Computed values

| crystal | space group | system | functional | remark | result |
|---|---|---|---|---|---|
| clean NiSi(010) (Pnma setting, b the shortest axis) | - | Hf atom (in HfI2; bonded to 2 I, and to 3 Si and 3 Ni of the surface) of reacted HfI4 (split into HfI2 (on Ni and Si), I (on Ni) and I (on Si)), surface coverage 0.89 nm⁻² | RPBE ΔSCF on r²SCAN+rVV10 geometries | not checked against measurements; the thin slab distorts; the surface is metastable, as it has a lower form; other products may be lower; less sure for a transition metal in a compound | work-function-corrected Hf 4f7/2 binding energy shift vs. Hf with 4 bonded I neighbours in HfI$_4$ vapour (Φ of the adsorbate-free surface added) -3.52 eV |
| InGaZnO$_4$ | P2/m | F-Al pair (F$_{\mathrm{i}}$–Al$_{\mathrm{Ga}}$), cation-ordered structure, total magnetic moment 3 μB for q = +2 and 2 μB for q = +1 | HISS | the same atoms are lower as another defect; such values missed their lab check | effective vibrational energy ħΩ of the charge +2 state along the +2/+1 configuration coordinate 25 meV; relaxation energy in charge state +1, from the equilibrium geometry of charge state +2 1.57 eV; mean number of phonons emitted (Huang–Rhys factor) on relaxing in charge state +1 from the charge +2 geometry 47; effective vibrational energy ħΩ of the charge +1 state along the +2/+1 configuration coordinate 30 meV; emission FWHM at 0 K for electron capture in charge state +2 0.53 eV |
| zincite (ZnO) | - | Re-on-Zn substitution (ReZn), charge +2, spin 3/2, about Cs symmetry, nucleus: O with 1 Re at 1.92 Å and 3 Zn at 2.03 to 2.15 Å, 1.92 Å from the atom with the most spin | HSE06 | - | isotropic hyperfine interaction with the oxygen-17 nucleus -3.27 MHz; ¹⁷O anisotropic HFCC A$_{aniso}$ (A∥ = A$_{iso}$ + 2A_aniso) -4.05 MHz; nuclear quadrupole coupling constant of ¹⁷O 2.68 MHz; electric field gradient asymmetry parameter 0.59; N↑ − N↓ in the atom's Voronoi cell 0.123 electrons; l = 0 projected spin population in the atom's PAW sphere 0.001 electrons |
| (001)-oriented polar orthorhombic Hf$_{0.5}$Zr$_{0.5}$O$_2$ (space group Pca2_1) between short-circuited tantalum-terminated TaN(111) electrodes | - | 8-cation-layer single-domain film, chemically ordered alloy, rock-salt TaN electrodes strained to match it, abrupt interfaces, polarization relative to cubic fluorite, O-enriched top interface (1/2 atom added per outermost cation), polarized toward the bottom electrode | r²SCAN+rVV10 | not checked against measurements; an electrode reconstructed; an electrode reconstructed in the reference capacitor | top-contact Schottky barrier for electrons minus that of the stoichiometric contact -0.31 eV |
| amorphous HfO2 with 6.7 OH per nm² | - | W atom (bonded to 6 Cl, and to O of the surface) of intact adsorbed WCl6, coverage 0.84 per nm² | r²SCAN ΔSCF on r²SCAN+rVV10 geometries | its lab check passed, but had no case like this; one small patch, and a learned potential made the glass; its calibration, in a metal, may not carry over; at best metastable, as a reacted form is lower; a bond of the surface opens; less sure, as electrons probably drifted into a level that the hole pulls down; less sure for a transition metal in a compound | W 4f7/2 core ionization energy (relative to the vacuum level of the surface with no adsorbate, calibrated using one experimental peak) 40.03 eV |
| SiO$_2$ on strained Si$_{0.75}$Ge$_{0.25}$(001), lattice-matched in-plane to Si | - | Si dangling bond (backed by two Si and one Ge, a model of the Pb1 centre) with added Br near the interface, 1.0 Å from interface 1 on the Si$_{0.75}$Ge$_{0.25}$ side | HISS | one site in one model; the site was built around H, so may be tight; a lower structure may be missing; its depth differs with its charge; not checked against measurements | energy change upon passivation, with atoms supplied by or released as Br$_2$ molecules and the Fermi energy at the center of the Si$_{0.75}$Ge$_{0.25}$ bandgap (negative when exothermic) -1.17 eV; passivation ΔE (exothermic negative) for reaction with HBr giving off 1/2 H$_2$, Fermi level at gap center of Si$_{0.75}$Ge$_{0.25}$ -0.60 eV |
| beryllium-doped Hf$_{0.5}$Zr$_{0.5}$O$_2$ in the polar Pca2_1 phase, Be on 3.12% of cation sites with compensating V_O on 1.56% of O sites | - | Zr$_{16}$Hf$_{15}$BeO$_{63}$ SQS (one configuration), (001) film strained biaxially by +2%, collective polarization reversal with role reversal of polar and spacer layers | HSE06 on r²SCAN+rVV10 geometries | not checked against measurements; the path passes a structure below both polar states | switching barrier E$_b$ 18.8 meV per formula unit |
| O diffusion along the Σ = 9 (221)[1$\bar{1}$0] symmetric tilt boundary in body-centered cubic Mo | - | - | r2SCAN | this method missed its lab check | sum of migration energy along [1$\bar{1}$0] and any defect formation energy 1.39 eV; sum of migration energy along [11$\bar{4}$] and any defect formation energy 1.87 eV |
| Si(100)(2×1)-Cl, one Cl atop each dimer atom | - | etch step (*Si)SiCl3 + HCl(g) → *SiH + SiCl4(g) (HCl breaking the last Si-Si back bond; once the site has reacted with 2 HCl), cell area 1.18 nm² | r²SCAN+rVV10 | includes the strain of a crowded layer; other bonds change too; the highest saddle is another bond's | ZPE(TS) − ZPE(adsorbed state) -0.06 eV; ZPE(TS) − ZPE(separated reactants) -0.04 eV |
| Al$_2$O$_3$ on (0001) Al$_{0.25}$Ga$_{0.75}$N | - | N vacancy (charge +3; 4.0 Å into the Al0.25Ga0.75N from the interface at the Ga face (0001) of Al0.25Ga0.75N; nearest its centre are Al at 2.4 Å, Ga at 2.4 Å and Al at 2.4 Å) in a stack | PBEsol on HSE06 geometries | atoms' shifts narrowly missed their lab check; one small model of the interface; the glass has partly ordered | mean defect-induced chemical shift of the aluminum 2p binding energy (initial state, 2 atoms at 2.4 Å from the defect centre) 1.75 eV; change in initial-state Ga 2p binding energy caused by the defect at one atom 2.4 Å from its centre 2.01 eV; change in initial-state Ga 2p binding energy caused by the defect at one atom 2.6 Å from its centre 1.73 eV; initial-state N 1s binding-energy shift caused by the defect, mean over 2 atoms 3.1 Å from the defect's centre, the 3rd highest in value of 3 sorts there 1.25 eV; defect-induced chemical shift of the nitrogen 1s binding energy (initial state, one atom, 2nd highest value among 3 environments at 3.1 Å from the defect centre) 1.32 eV; change in N 1s binding energy on introducing the defect (initial-state model, single-atom value, highest among 3 kinds of site 3.1 Å from the defect centre) 1.41 eV |
| an extra Ag atom in amorphous LaAlO3 | - | charge +1, Fermi level at mid-gap, mean over cells' lowest sites | HSE06 on r²SCAN geometries | not checked against measurements; a learned potential made the glass | solution energy with a gas-phase Ag atom as reference -1.17 eV |
| β-Si$_3$N$_4$ | - | Ti-C pair (TiSi–CSi), charge -1, spin 1/2, about Cs symmetry, nucleus: Si with 4 N at 1.73 to 1.74 Å, 4.74 Å from the atom with the most spin | HSE06 | - | N↑ − N↓ in the atom's Voronoi cell 0.001 electrons; p-orbital spin population in the atom's PAW sphere 0.001 electrons |
| α-quartz SiO2 | P3221 | As on Si's site next to Sn on Si's site, charge 0, spin 1/2, about C1 symmetry, nucleus: O with 1 Si at 1.63 Å and 1 As at 1.75 Å, 1.75 Å from the atom with the most spin | HSE06 | this charge is never the stable one | principal component of A(¹⁷O) with the smallest absolute value -27.9 MHz; ¹⁷O HFC principal value A$_{ii}$ (second largest in magnitude) -28.2 MHz; principal component of A(¹⁷O) with the largest absolute value -57.2 MHz; core spin-polarisation contribution to A$_{iso}$(¹⁷O) 6.82 MHz |
| surface reaction Ru(acac)2(CO)$_2$* -> Ru(acac)(CO)$_2$* + acac* on the (10$\bar{1}$5) surface of Ru precovered with 8.9 H per nm² | - | 1.69 nm² cell, acac: acetylacetonate | harmonic transition-state theory on r²SCAN+rVV10//rev-vdW-DF2 | the same calculation in rev-vdW-DF2 missed its lab check on clean surfaces' barriers; the barrier may be too high, as the path starts above the reactants' lowest state; DFT didn't follow the whole path; may be too fast, as any rise to the separated fragments isn't counted | lg(k$_{fwd}$/s⁻¹) at 200 °C 7.6; lg(k$_{fwd}$/s⁻¹) at 300 °C 8.5; lg(k$_{fwd}$/s⁻¹) at 400 °C 9.1 |
| monoclinic ZrO$_2$ | P2$_1$/c | Cl-on-O substitution (ClO), O site, CN = 3 (Zr), d$_{avg}$ = 2.09 Å, M = 0 μB (q = +3), 1 μB (q = +2), metastable at q = +2 | HSE06 | it has rearranged away from the named sites; the same atoms are lower as another defect; one charge is never the lowest (negative U); one vibration describes it poorly; from an extrapolated curve; such values missed their lab check | mean number of phonons emitted (Huang–Rhys factor) on relaxing in charge state +3 from the charge +2 geometry 64 |
| a-InGaZnO (In:Ga:Zn = 1:4:1) | - | Ga atom (bonded to 5 O at 1.88 to 2.09 Å), melt-quench model no. 7, without defects | LAK on r²SCAN geometries | such values missed their lab check; a learned potential made the glass | quadrupole interaction constant C_Q of the ⁷¹Ga nucleus -23.7 MHz |